Simulation summary

Compound  System  Method  Remark  Centroid of the O K-edge absorption (over 528 to 548 eV, with 1 eV broadening, calibrated to ZnO's measured peak, mean over the 5 sites where it's bonded to 2 Ga and 1 Zn) [eV]  Centroid of the O K-edge absorption (over 528 to 548 eV, with 1 eV broadening, calibrated to ZnO's measured peak, mean over the 5 sites where it's bonded to 1 Ga and 2 Zn) [eV]  Centroid of the O K-edge absorption (over 528 to 548 eV, with 1 eV broadening, calibrated to ZnO's measured peak, mean over the 4 sites where it's bonded to 1 Ga and 3 Zn) [eV]  Centroid of the O K-edge absorption (over 528 to 548 eV, with 1 eV broadening, calibrated to ZnO's measured peak, mean over the 5 sites where it's bonded to 2 In, 1 Ga and 1 Zn) [eV]  Centroid of the O K-edge absorption (over 528 to 548 eV, with 1 eV broadening, calibrated to ZnO's measured peak, mean over the 5 sites where it's bonded to 2 In and 2 Zn) [eV]
amorphous InGaZnO4 of low density (5.53 g/cm³)  random O atom, defect-free  r2SCAN with a full core hole  such values missed their lab check; a learned potential made the glass  538.71  538.67  538.59  538.42  538.30